| compound | system | method | remark | EB(Hf 4f7/2) (adsorbate-free surface E_vac = 0, calibrated to one experimental line) [eV] |
|---|---|---|---|---|
| hydroxylated m-HfO₂(1̄11) with terminal and bridging OH coverages of 2.3 and 2.3 nm⁻² | surface Hf atom (bonded to 6 O, and to Br of the adsorbate; 1.7 Å below the adsorbate-free surface's top heavy atom; one of 2 alike) beside the adsorbed product of the step O-H* + HfBr4 → O-HfBr3* + HBr, adsorbed at a surface density of 0.76 × 10¹⁴ per cm² | HSE06 ΔSCF on r2SCAN+rVV10 geometries | its lab check passed, but had no case like this; its calibration, in a metal, may not carry over; the product may have lower forms; less sure for a transition metal in a compound | 21.42 |
| α-cristobalite SiO2(101) with 4.9 single silanols per nm² | Hf atom (in C6H19AlHfN3O2; bonded to O and 3 N) of the adsorbed product of the step Al-O-H* + Hf(NMe2)4 → Al-O-Hf(NMe2)3* + HNMe2 (earlier: AlMe3 monomer binds at O-H and loses Me as CH4, then H2O replaces the grafted group's Me with OH, releasing CH4 (twice)), coverage 0.61 per nm² | r2SCAN ΔSCF on r2SCAN+rVV10 geometries | its lab check passed, but had no case like this; its calibration, in a metal, may not carry over; the product may have lower forms; less sure for a transition metal in a compound | 20.83 |